DFT results

formula	symmetry	case	theory	remark	highest optical phonon frequency at Γ [cm^-1]
C8H4N2S2	P21/c	at 6 GPa	r2SCAN+D3(BJ)	without LO-TO splitting	3263
MgRhCuZn	Pmmm	-	SevenNet-l3i5 (machine-learned potential)	without LO-TO splitting	298